Calculated properties

compound, space group, case, theory, remark, result
K2 Pd1 S2, -, "(100)-oriented slab, about 9 Å thick, with Rb for the outermost K", optPBE-vdW, -, DOS within ~0.2 eV of E_F 0.185 states/eV per atom
Co1 H3 Lu1, Cmcm, -, PBEsol, -, DOS within ~0.2 eV of E_F 0.224 states/eV per atom; Hill-averaged shear modulus G_H 72.36 GPa; E_VRH 182.2 GPa; ν_VRH 0.259; longitudinal sound speed in the polycrystalline material 4.834 km s⁻¹; S-wave velocity of the polycrystalline material 2.756 km s⁻¹
Ge1 Mn2, P63/mmc, "(10-10) surface, 10.7 Å film", HSE06, -, DOS within ~0.2 eV of E_F 0.347 states/eV per atom; spin polarisation of the electronic states near the Fermi level -19.78 %; largest atomic spin magnetic moment 4.136 Bohr magnetons
Ni1 Rh1 Y3, P21/m, -, LDA, -, DOS within ~0.2 eV of E_F 0.813 states/eV per atom
MoCoNi2, -, "(001) film, about 8 Å thick ({0001} on the underlying hexagonal axes), with Pt for the outermost Co", BEEF-vdW, -, DOS within ~0.2 eV of E_F 0.816 states/eV per atom
Hf2 Zr7, P-62m, "(10-10) surface, 14.9 Å film", r2SCAN+SOC, -, DOS within ~0.2 eV of E_F 1.261 states/eV per atom
S2 Te2 Y3, C2/m, -, OFR2, -, DOS within ~0.2 eV of E_F 0.269 states/eV per atom
Ag3 Pt2, R-3m, "(10-11) surface, 9.6 Å film", MS-PBEl, -, DOS within ~0.2 eV of E_F 0.520 states/eV per atom
Lu2Au2In, P4/mbm, "(100) surface, 3.9 Å film", r2SCAN, doubtful, DOS within ~0.2 eV of E_F 0.730 states/eV per atom
Fe3 Pd1 Pt2, P2/m, "(001) surface, 6.5 Å film", mTASK, -, DOS within ~0.2 eV of E_F 0.627 states/eV per atom; spin polarisation of the electronic states near the Fermi level -59.66 %; largest atomic spin magnetic moment 3.524 Bohr magnetons
Co1 Fe2, P-3m1, "(11-20) surface, 7.9 Å film", HSE06, -, DOS within ~0.2 eV of E_F 0.278 states/eV per atom; spin polarisation of the electronic states near the Fermi level -18.52 %; largest atomic spin magnetic moment 3.266 Bohr magnetons
Sc5CN4, I4/m, "(001) surface, 4.5 Å film", rev-vdW-DF2, -, DOS within ~0.2 eV of E_F 0.438 states/eV per atom
Co2Pt2Ni3, C2/m, -, r2SCAN, -, DOS within ~0.2 eV of E_F 0.802 states/eV per atom; spin polarisation of the electronic states near the Fermi level -66.54 %; Hill-averaged shear modulus G_H 93.87 GPa; E_VRH 246.9 GPa; largest atomic spin magnetic moment 2.086 Bohr magnetons; ν_VRH 0.315
Sc1 Zn3 Zr2, P4/mmm, -, HSE06, -, DOS within ~0.2 eV of E_F 0.519 states/eV per atom
As2 La1 Zn1, -, "(100)-oriented slab, about 8 Å thick (on the ordered crystal's own axes)", vdW-DF-cx, -, DOS within ~0.2 eV of E_F 0.216 states/eV per atom
Mo4 Sc3, I4/mmm, "(100) surface, 6.3 Å film", HISS, -, DOS within ~0.2 eV of E_F 0.892 states/eV per atom
Ge3 Nb4 V1, I4/mcm, "(101) surface, 11.2 Å film", N12, -, DOS within ~0.2 eV of E_F 0.672 states/eV per atom
Al1 Co1 Cu1 Ir1, F-43m, "(110) surface, 4.1 Å film", PBEsol, -, DOS within ~0.2 eV of E_F 1.302 states/eV per atom; spin polarisation of the electronic states near the Fermi level -65.84 %; largest atomic spin magnetic moment 1.558 Bohr magnetons
CrCu8, I4/mmm, -, HISS, -, DOS within ~0.2 eV of E_F 0.204 states/eV per atom; spin polarisation of the electronic states near the Fermi level -16.86 %; largest atomic spin magnetic moment 3.938 Bohr magnetons
LaY3Ag2, P4/mmm, -, r2SCAN, -, DOS within ~0.2 eV of E_F 1.043 states/eV per atom
Al2 C2 Hf3 Nb1, P3m1, "(11-20) surface, 4.8 Å film", HISS, -, DOS within ~0.2 eV of E_F 0.502 states/eV per atom
NbW6Mo5, Immm, "(001) surface, 6.7 Å film", r2SCAN+SOC, -, DOS within ~0.2 eV of E_F 0.861 states/eV per atom
Bi2 Ga1 In6, -, "(001)-oriented slab, about 8 Å thick (on the ordered crystal's own axes), with Hg for the outermost In", AM05, doubtful, DOS within ~0.2 eV of E_F 0.483 states/eV per atom
Ir1 La3, -, "(100)-oriented slab, about 11 Å thick, with Y for the outermost La", r2SCAN, -, DOS within ~0.2 eV of E_F 1.230 states/eV per atom